Simulation summary

RuO4 on NH-precovered Ru(0001) (7.9 NH/nm²), lateral cell area: 1.02 nm² by optB88-vdW//rev-vdW-DF2 (remark: the same calculation in rev-vdW-DF2 missed its lab check on clean surfaces; the layer rearranges into a higher form than its reference, and a lower one may exist; an adsorbed state may be short-lived) -> surface binding energy of the adsorbate, E_b (negative if bound) -3.48 eV
H2O adsorbed on the (10-10) face of β-Si3N4 carrying 4.5 × 10¹⁴ cm⁻² NH2 and 4.5 × 10¹⁴ cm⁻² NH, non-dissociative adsorption, θ = 0.76 nm⁻² by CCSD(T)-corrected RPA+rSE//r2SCAN+rVV10 (remark: not checked against measurements) -> adsorption energy, negative when adsorption is favourable -0.51 eV
Mo(C6H6)2 on C6H6-precovered Mo(110) (1.1 C6H6/nm²), lateral cell area: 1.75 nm² by RPBE//rev-vdW-DF2 (remark: the same calculation in rev-vdW-DF2 missed its lab check on clean surfaces) -> surface binding energy of the adsorbate, E_b (negative if bound) 0.21 eV, change in adsorbate binding energy from the clean surface (positive = weakened, negative = strengthened) 0.38 eV
RuCp2 adsorbed on bare bixbyite Y2O3(111), non-dissociative adsorption, θ = 0.52 nm⁻² by RPBE-D3//r2SCAN+rVV10 (remark: not checked against measurements) -> adsorption energy, negative when adsorption is favourable -1.00 eV
methanol adsorbed on clean Rh(111), non-dissociative adsorption, θ = 1.01 nm⁻² by vdW-DF2 (remark: the same calculation in r2SCAN+rVV10 missed its lab check) -> adsorption energy, negative when adsorption is favourable -0.52 eV
H2O adsorbed on fluorinated monoclinic HfO2(-111), with 18.3 F per nm², coverage 0.76 per nm², intact by RPBE-D3//r2SCAN+rVV10 (remark: not checked against measurements; the surface is metastable, as it has a lower form; a bond of the surface opens) -> adsorption energy, negative when adsorption is favourable -0.72 eV
atomic Cl adsorbed on Si(111), with one H on each top Si atom, coverage 0.87 per nm² by r2SCAN+rVV10 (remark: not checked against measurements; a bond of the surface opens) -> adsorption energy, negative when adsorption is favourable -1.58 eV, adsorption energy referenced to half a gas-phase Cl2 molecule -0.27 eV
AlMe2(OiPr) adsorbed on AlN(0001), with NH2 on three in four of the top Al atoms and NH3 on the rest, non-dissociative adsorption, θ = 1.00 nm⁻² by HSE06-D3//r2SCAN+rVV10 (remark: not checked against measurements; the slab has an unscreened polarization field; counts from the monomer, though the vapour can be largely dimers) -> adsorption energy, negative when adsorption is favourable -1.61 eV
(1,5-cyclooctadiene)(ethylcyclopentadienyl)iridium adsorbed on Ir(111), with a quarter layer of O in fcc hollows (2×2), non-dissociative adsorption, θ = 0.98 nm⁻² by r2SCAN+rVV10 (remark: not checked against measurements) -> adsorption energy, negative when adsorption is favourable -1.82 eV
ZrCl4 on Ge(100)(2×1) with a single OH and a single H on each dimer, the OH groups aligned on one side of the row, non-dissociative adsorption, θ = 0.78 nm⁻² by RPBE-D3//r2SCAN+rVV10 (remark: not checked against measurements; at best metastable, as a reacted form is lower in r2SCAN+rVV10) -> adsorption energy, negative when adsorption is favourable -1.21 eV
WCl6 on fluorinated α-Al2O3(0001) with 15.3 bridging F/nm², non-dissociative adsorption, θ = 0.73 nm⁻² by rev-vdW-DF2//r2SCAN+rVV10 (remark: not checked against measurements) -> adsorption energy, negative when adsorption is favourable -0.31 eV
TiBr3 adsorbate on the N/Ti-terminated TiN(100) facet by optB88-vdW//rev-vdW-DF2 (remark: the same calculation in rev-vdW-DF2 missed its lab check) -> surface binding energy of the adsorbate, E_b (negative if bound) -3.46 eV, formation energy relative to Ti(s), HBr(g) and H2(g) -6.44 eV